Calculated properties

a mean-field microkinetic model on rev-vdW-DF2 (worse than guessing on published processes) gives thermal ALD of Mo on Mo(110) from Mo(N(CH3)2)4, then AlH3(N(CH3)3) (doses: 10 Pa for 2 s then 100 Pa for 10 s, with 5 s purges) (remark: this model missed its lab check; the model has no sink for the precursor's carbon, so any that stays limits growth; saturation is unsure, as dense layers rebuild the surface; the cycles deposit an excess of the co-reactant's metal, with solid C favoured; the co-reactant alone keeps depositing its own metal) a net growth per cycle of molybdenum at a deposition temperature of 400 °C of 0.00 atoms/nm².